First-principles data

Compound & Symmetry & Method & Result \\
\hline
Fe19GaN5 & P4/m & DFT-r2SCAN & mean Bader basin volume (Fe) 11.4 Å³; mean Bader basin volume (Ga) 14.5 Å³; mean Bader basin volume (N) 8.3 Å³ \\
LaTc$_4$Ge$_2$ & No. 65 & DFT-r2SCAN & reflectance (450 nm) 57 %; reflectance (550 nm) 54 %; reflectance (633 nm) 51 %; reflectance (650 nm) 51 % \\
C$_{18}$H$_{20}$N$_8$O$_2$Pt & No. 2 & r²SCAN+rVV10 & electron density of states mass 5.1 m_e; effective density of conduction states at 300 K 2.9e+20 per cm³; distance to the next conduction band 1.18 eV; hole mass 4.7 m_e; hole density of states mass 7.3 m_e; effective density of valence states at 300 K 4.9e+20 per cm³ \\
Ba$_2$Rh$_2$Sn$_3$ & No. 12 & DFT-r2SCAN & electrons per atom (filled shells, Ba 5p) 6.0; band centre from the Fermi level (filled shells, Ba 5p) -14.07 eV; electrons per atom (filled shells, Rh 4d) 8.6; band centre from the Fermi level (filled shells, Rh 4d) -2.15 eV; electrons per atom (filled shells, Sn 5s) 1.5; band centre from the Fermi level (filled shells, Sn 5s) -7.54 eV \\
YbCu4Ga8 & I4/mmm & DFT-r2SCAN & colour CIELAB (L*) 88; colour CIELAB (a*) -1; colour CIELAB (b*) 1; colour CIELAB (C*) 1 \\
NaCmCl4 & P-1 & r²SCAN+rVV10 shifted to the HSE06 gap & refractive index at 589 nm (at 26° from b) 1.76; refractive index at 589 nm (at 44° from a) 1.78; refractive index at 589 nm (at 30° from c) 1.79 \\
Cs$_3$HgI$_3$ & No. 148 & r²SCAN+rVV10 & electrons per atom (filled shells, Cs 5p) 6.0; band centre from the valence band top (filled shells, Cs 5p) -7.17 eV; electrons per atom (filled shells, Hg 5d) 10; band centre from the valence band top (filled shells, Hg 5d) -4.65 eV; electrons per atom (filled shells, I 5p) 5.8; band centre from the valence band top (filled shells, I 5p) -0.56 eV \\
La2Pt4SnSb3 & P-4m2 & DFT-r2SCAN & electrons per atom (filled shells, La 5d) 2.1; band centre from the Fermi level (filled shells, La 5d) -2.65 eV; electrons per atom (filled shells, La 4f) 0.2; band centre from the Fermi level (filled shells, La 4f) -1.83 eV; electrons per atom (filled shells, Pt 5d) 9.1; band centre from the Fermi level (filled shells, Pt 5d) -3.76 eV \\
monoclinic rubidium potassium indium bromide RbK2In3Br6 & C2/m & r²SCAN+rVV10 & hole mass (along b) 4.6 m_e; hole mass (at 5° from c) 6.7 m_e; hole mass (at 5° from the normal to the bc plane) 28 m_e \\
RbSrInBr$_6$ & No. 163 & r²SCAN+rVV10 shifted to the HSE06 gap & refractive index at long wavelengths 1.75; electronic permittivity 3.05; refractive index at 589 nm 1.79; birefringence at long wavelengths 0.014; birefringence at 589 nm 0.016; Abbe number 27 \\
FrBaSbS$_4$ & No. 11 & r²SCAN+rVV10 & mean Bader charge (Fr) 0.85 e; mean Bader charge (Ba) 1.52 e; mean Bader charge (Sb) 1.61 e; mean Bader charge (S) -1.00 e \\
YPt$_5$Al$_2$ & No. 139 & DFT-r2SCAN & resistivity times mean free path along worst axis 23.9 ×10⁻¹⁶ Ω m² \\
Ba$_3$Ga$_2$Ge$_2$ & No. 12 & DFT-r2SCAN & interband ε2 (3 eV) 13; interband ε2 (5 eV) 6.2 \\
Rb$_3$AgMg$_2$Br$_9$ & No. 164 & r²SCAN+rVV10 & energy of formation -1.52 eV/atom \\
AgHg$_2$GaTe$_4$ & No. 121 & r²SCAN+rVV10 & elastic constant (C11) 58.8 GPa; elastic constant (C12) 39.6 GPa; elastic constant (C13) 40.3 GPa; elastic constant (C33) 56.4 GPa; elastic constant (C44) 21.3 GPa; elastic constant (C66) 21.5 GPa \\
C$_{10}$H$_8$N$_2$O & No. 2 & r²SCAN+rVV10 shifted to the HSE06 gap & refractive index at 589 nm (at 12° from a) 1.53; refractive index at 589 nm (at 27° from b) 1.94; refractive index at 589 nm (at 13° from c) 2.38 \\
MnCoSi$_2$ & No. 123 & DFT-r2SCAN & mean Bader charge (Mn) -0.21 e; mean Bader charge (Co) -0.64 e; mean Bader charge (Si) 0.43 e \\
Au$_2$PdSn & No. 216 & DFT-r2SCAN & states at the Fermi level 0.39 per eV per atom \\
Ti$_5$Fe$_4$Al & No. 123 & DFT-r2SCAN & permittivity at 633 nm (ε1) 3.3; permittivity at 633 nm (ε2) 22 \\
Mg$_3$CuSn & No. 51 & DFT-r2SCAN & colour CIELAB (L*) 91; colour CIELAB (a*) 0.00; colour CIELAB (b*) 0.00; colour CIELAB (C*) 0.00 \\
NiRh$_2$ & No. 71 & DFT-r2SCAN & resistivity times mean free path along worst axis 8.50 ×10⁻¹⁶ Ω m²; spin polarisation of current -23 % \\
Cs$_2$KLiSe$_2$ & No. 72 & r²SCAN+rVV10 & hole mass (along c) 0.84 m_e; hole mass (along a) 7.3 m_e; hole mass (along b) 9.1 m_e \\
trivanadium heptoxide & No. 15 & r²SCAN+U & electron density of states mass 1.2 m_e; effective density of conduction states at 300 K 3.2e+19 per cm³; distance to the next conduction band of its spin 0.00 eV; distance to the conduction bottom of the other spin 0.32 eV; hole mass 22 m_e; hole density of states mass 10 m_e \\
CoNi & Pmmn & DFT-r2SCAN & absorption of a small sphere in water (400 to 700 nm) 11 μm²/μm³; absorption of a small sphere in water (700 to 1350 nm) 3.6 μm²/μm³ \\
CaAu$_2$ & No. 194 & DFT-r2SCAN & mean Bader charge (Ca) 1.47 e; mean Bader charge (Au) -0.73 e \\
BaYFe$_4$O$_7$ & No. 5 & r²SCAN+U & mean Bader charge (Ba) 1.58 e; mean Bader charge (Y) 2.25 e; mean Bader charge (Fe) 1.45 e; mean Bader charge (O) -1.38 e \\
La$_5$TeS$_4$ & No. 71 & r²SCAN+rVV10 & bulk modulus 80 GPa \\
Cs$_2$TeBr$_4$Cl$_2$ & No. 139 & DFT-HSE06 & calculated band gap 2.62 eV \\
PbTe & Pm-3m & r²SCAN+rVV10 & colour CIELAB (L*) 83; colour CIELAB (a*) -2; colour CIELAB (b*) 1; colour CIELAB (C*) 2 \\
La2Cu3InSn4 & P-4m2 & DFT-r2SCAN & unscreened plasma energy of free electrons 2.65 eV; least unscreened plasma energy over polarisations 1.41 eV; lowest plasmon 12.92 eV; sunlight absorbed by an opaque piece 41 %; daylight through a 10 nm film 19 %; width of hyperbolic range 0.00 eV \\
RbNaMo3O10 & Pnma & DFT-r2SCAN & energy above hull 4 meV/atom; cohesive energy 5.33 eV/atom; density 4.12 g/cm³ \\
Cu$_8$Al$_2$Si & No. 12 & DFT-r2SCAN & reflectance (450 nm) 57 %; reflectance (550 nm) 57 %; reflectance (633 nm) 63 %; reflectance (650 nm) 64 % \\